DFT results

Crystal & Symmetry & Case & Method & Result \\
\hline
Pd & Fm-3m & +2.25% biaxial strain in the (001) plane & WC & product of resistivity and electron mean free path in the ab plane 4.137 10⁻¹⁶ Ω m²; (ρλ)_c 4.177 10⁻¹⁶ Ω m²; ΔE vs. the undeformed cell 5.864 meV/atom; avg. in-plane stress (+ = tension) 2.520 GPa \\
Rb & Im-3m & +2.4% biaxial strain in the (111) plane & GGA-PBE & product of resistivity and electron mean free path in the ab plane 25.41 10⁻¹⁶ Ω m²; (ρλ)_c 25.47 10⁻¹⁶ Ω m² \\
TaWMoC2 & R3m & - & GGA-PBEsol & product of resistivity and electron mean free path in the ab plane 10.21 10⁻¹⁶ Ω m²; (ρλ)_c 13.08 10⁻¹⁶ Ω m²; VRH Poisson's ratio 0.302; longitudinal sound speed in the polycrystalline material 6.083 km/s; v_t (polycrystal) 3.240 km/s; Debye temperature (elastic) 473.1 K \\
MoSb & P-6m2 & - & LDA (VWN) & product of resistivity and electron mean free path in the ab plane 14.70 10⁻¹⁶ Ω m²; (ρλ)_c 13.66 10⁻¹⁶ Ω m² \\
ordered GaP0.5Sb0.5 & R-3m & - & PW91 & product of resistivity and electron mean free path in the ab plane 8.531 10⁻¹⁶ Ω m²; (ρλ)_c 9.767 10⁻¹⁶ Ω m² \\
RhPtNiAl3 & P4mm & - & GGA-PBEsol & product of resistivity and electron mean free path in the ab plane 11.65 10⁻¹⁶ Ω m²; (ρλ)_c 13.71 10⁻¹⁶ Ω m²; VRH Poisson's ratio 0.345; longitudinal sound speed in the polycrystalline material 5.536 km/s; v_t (polycrystal) 2.690 km/s; Debye temperature (elastic) 381.9 K \\
anti-CdI2-type Ag2O & - & on the lattice of Ag2F & GGA-PBEsol & product of resistivity and electron mean free path in the ab plane 11.10 10⁻¹⁶ Ω m²; (ρλ)_c 11.80 10⁻¹⁶ Ω m² \\
TaRuAl2 & I-4m2 & - & r²SCAN & product of resistivity and electron mean free path in the ab plane 27.42 10⁻¹⁶ Ω m²; (ρλ)_c 7.059 10⁻¹⁶ Ω m² \\
WVC2 & P-6m2 & - & r²SCAN & product of resistivity and electron mean free path in the ab plane 14.35 10⁻¹⁶ Ω m²; (ρλ)_c 4.560 10⁻¹⁶ Ω m² \\
Ti2Ag & I4/mmm & +1.5% biaxial strain in the (001) plane & r²SCAN & product of resistivity and electron mean free path in the ab plane 18.75 10⁻¹⁶ Ω m²; (ρλ)_c 12.35 10⁻¹⁶ Ω m²; ΔE vs. the undeformed cell 1.605 meV/atom; avg. in-plane stress (+ = tension) 1.381 GPa \\
NiCu3 & P-6m2 & - & GGA-PBEsol & product of resistivity and electron mean free path in the ab plane 6.136 10⁻¹⁶ Ω m²; (ρλ)_c 11.25 10⁻¹⁶ Ω m² \\
Ta2WCN2 & P-6m2 & - & GGA-PBEsol & product of resistivity and electron mean free path in the ab plane 17.98 10⁻¹⁶ Ω m²; (ρλ)_c 241.6 10⁻¹⁶ Ω m²; VRH Poisson's ratio 0.246; longitudinal sound speed in the polycrystalline material 6.493 km/s; v_t (polycrystal) 3.767 km/s; Debye temperature (elastic) 566.3 K \\
rock-salt ZrN & Fm-3m & -2.25% biaxial strain in the (001) plane, other dimensions held & r²SCAN & product of resistivity and electron mean free path in the ab plane 6.366 10⁻¹⁶ Ω m²; (ρλ)_c 6.608 10⁻¹⁶ Ω m²; ΔE vs. the undeformed cell 28.05 meV/atom; avg. in-plane stress (+ = tension) -17.55 GPa \\
Lu & P63/mmc & - & r²SCAN & product of resistivity and electron mean free path in the ab plane 15.34 10⁻¹⁶ Ω m²; (ρλ)_c 5.943 10⁻¹⁶ Ω m² \\
HfRuPtSi2 & I-4m2 & - & r²SCAN & product of resistivity and electron mean free path in the ab plane 16.76 10⁻¹⁶ Ω m²; (ρλ)_c 9.711 10⁻¹⁶ Ω m²; VRH Poisson's ratio 0.301; longitudinal sound speed in the polycrystalline material 5.479 km/s; v_t (polycrystal) 2.921 km/s; Debye temperature (elastic) 390.7 K \\
Cu3Au-type HfIr3 & - & +2.4% biaxial strain in the (001) plane, other dimensions held & r²SCAN & product of resistivity and electron mean free path in the ab plane 8.929 10⁻¹⁶ Ω m²; (ρλ)_c 7.915 10⁻¹⁶ Ω m²; ΔE vs. the undeformed cell 34.85 meV/atom; avg. in-plane stress (+ = tension) 14.21 GPa \\